First-principles data

According to r2SCAN meta-GGA, hexagonal BaCo$_{2}$Si in P6$_{3}$/mmc (remark: doubtful) has an E$_{form}$ of -0.26 eV per atom.
At the r2SCAN meta-GGA level, In2VAsO8 in I-4 shows an E$_{form}$ of -1.94 eV per atom.
At the r2SCAN+rVV10 level, trigonal NbSn$_{2}$Se$_{2}$Te$_{4}$ in P3m1 shows an E$_{form}$ of -0.21 eV per atom.
At the PET-OMat-S (machine-learned potential) level, trigonal W$_{2}$VSnTe$_{8}$ in P3m1 (remark: doubtful: it includes the strain energy of another functional's geometry) shows an E$_{form}$ of 0.02 eV per atom.
According to optB86b-vdW, rhombohedral Bi$_{2}$AsTe in R-3m (remark: doubtful: it includes the strain energy of another functional's geometry) has an E$_{form}$ of -0.05 eV per atom.
At the DFT-LDA level, cubic NbMn$_{4}$Co in F-43m (remark: doubtful: it includes the strain energy of another functional's geometry) shows an E$_{form}$ of -0.05 eV per atom.
According to DFT-LDA, monoclinic Co$_{3}$IrGe$_{4}$ in C2/m (remark: doubtful: it includes the strain energy of another functional's geometry) has an E$_{form}$ of -0.30 eV per atom.
At the r2SCAN meta-GGA level, rhombohedral Cu$_{3}$TeSe$_{3}$Br in R3m shows an E$_{form}$ of -0.22 eV per atom.
According to HSE06 hybrid DFT, orthorhombic MgIrRuFeC in Pmmm (remark: not the ground state) has an E$_{form}$ of -0.16 eV per atom.
According to rev-vdW-DF2, trigonal Ti$_{5}$Ru$_{3}$Ga$_{2}$ in P3m1 (remark: doubtful: it includes the strain energy of another functional's geometry) has an E$_{form}$ of -0.22 eV per atom.
At the GGA-PBEsol level, tetragonal Y$_{2}$MnCu$_{4}$As$_{3}$ in P-4m2 shows an E$_{form}$ of -0.50 eV per atom.
At the rSCAN level, orthorhombic TaV$_{3}$Pd$_{4}$ in Pmm2 (remark: doubtful: it includes the strain energy of another functional's geometry) shows an E$_{form}$ of -0.24 eV per atom.
At the SevenNet-l3i5 (machine-learned potential) level, monoclinic RuGe in C2/m shows an E$_{form}$ of -0.22 eV per atom.
At the vdW-DF3-opt1 level, monoclinic ZrHfSe$_{2}$Te$_{2}$ in P2/m shows an E$_{form}$ of -1.11 eV per atom.
At the GGA-PBEsol level, Cs2PdF3Cl in Amm2 shows an E$_{form}$ of -1.98 eV per atom.
According to optPBE-vdW, trigonal CoP$_{2}$O$_{6}$ in P-31m (remark: not the ground state) has an E$_{form}$ of -1.79 eV per atom.
At the GGA-PBEsol level, tetragonal ScCrFe$_{2}$C in P4/mmm shows an E$_{form}$ of -0.13 eV per atom.
At the GGA-PBEsol level, Ba2BiNbO6 in C2/m shows an E$_{form}$ of -2.60 eV per atom.
According to DFT-LDA, rhombohedral CsLaSeTe in R3m (remark: doubtful: it includes the strain energy of another functional's geometry) has an E$_{form}$ of -1.62 eV per atom.
At the MACE-MPA-0 (machine-learned potential) level, monoclinic Co$_{3}$Ag$_{7}$ in C2/m shows an E$_{form}$ of 0.34 eV per atom.
According to GGA-PBEsol, monoclinic Co$_{5}$Fe$_{2}$ in C2/m has an E$_{form}$ of 0.03 eV per atom.
At the PET-OMat-S (machine-learned potential) level, tetragonal MgPb$_{2}$ZnSe$_{4}$ in I-4 shows an E$_{form}$ of -0.65 eV per atom.
According to revTPSS, SnC in P63/mmc (remark: doubtful: it includes the strain energy of another functional's geometry) has an E$_{form}$ of 1.25 eV per atom.
At the GGA-PBEsol level, monoclinic BiTaO$_{4}$ in P2/c shows an E$_{form}$ of -2.31 eV per atom.
At the rev-vdW-DF2 level, monoclinic W$_{2}$TaSe$_{6}$ in Cm shows an E$_{form}$ of -0.63 eV per atom.
At the GGA-PBEsol level, tetragonal TaMnRh$_{6}$ in P4/mmm shows an E$_{form}$ of -0.35 eV per atom.
According to MACE-MPA-0 (machine-learned potential), hexagonal CoAl$_{6}$Ge$_{2}$ in P-62m (P-62m ordering, 42% unlike pairs) has an E$_{form}$ of -0.03 eV per atom.
According to PET-OMat-S (machine-learned potential), hexagonal WRh$_{3}$ in P6$_{3}$/mmc has an E$_{form}$ of -0.30 eV per atom.
According to WC, hexagonal Hf$_{4}$AuCdC$_{2}$ in P-6m2 (remark: doubtful: it includes the strain energy of another functional's geometry) has an E$_{form}$ of -0.71 eV per atom.
At the DFT-LDA level, tetragonal CuSnSb in I4mm (remark: doubtful: it includes the strain energy of another functional's geometry) shows an E$_{form}$ of 0.20 eV per atom.
According to RPA@r2SCAN, hexagonal BaTaAs$_{2}$ in P6$_{3}$/mmc has an E$_{form}$ of -0.74 eV per atom.
According to PET-OMat-S (machine-learned potential), cubic AgInSn in F-43m has an E$_{form}$ of 0.14 eV per atom.